DFT results

When WVSe₂Te₂ (P3m1) is calculated with rev-vdW-DF2, the average volume per atom is 22.8 Å³/atom. When Ta2Nb2CN3 (P4/mmm) (at 4 GPa) is calculated with DFT-PBEsol, the density of states within about 0.2 eV of the Fermi energy is 0.456 states/eV per atom. When Al5P4Bi (I-4) is calculated with GFN1-xTB (tight binding), the softest optical mode frequency at q = 0 (negative if unstable) is 68.08 cm⁻¹. We ran DFT (LDA) on SbVC₂ (R3m) (remark: doubtful: the cell is unstable against strain in DFT) and found that its C11 is 230.5 GPa, its C12 is 96.36 GPa, its C13 is 8.20 GPa, its C33 is 30.93 GPa and its C44 is -10.62 GPa. We ran PET-OMat-S (machine-learned potential) on ThGa2 (P6/mmm) (+1.5% biaxial strain in the (0001) plane) (remark: without LO-TO splitting) and found that its maximum zone-center phonon frequency (no LO-TO splitting) is 237 cm⁻¹. Experiment gives FePd (CuAu (L1_0) type, ordered, P4/mmm) an ordered moment of 2.9 μB (for Fe, extrapolated to 0 K, neutron diffraction and magnetization). We ran DFT-PBE on intermetallic FePd (Pm-3m) (remark: not the ground state) and found that its density of states within about 0.2 eV of the Fermi energy is 1.415 states/eV per atom, its mean Fermi velocity ⟨v_F⟩ is 2.769 10⁵ m/s, its spin polarization near the Fermi level is -84.65 %, its max. atomic spin moment m_s is 3.090 μB and its relative energy E_rel vs. the CuPt-type polymorph is 47.37 meV/atom. We ran DFT-PBE on IrPt4Al7 (P2/m) and found that its density of states within about 0.4 eV of the Fermi energy is 0.320 states/eV per atom. We ran rev-vdW-DF2 on GaS (R-3m) (-2% uniaxial strain along [1-100]) (remark: doubtful: it includes the strain energy of another functional's geometry) and found that its E(ε) − E(0) is 2.569 meV/atom.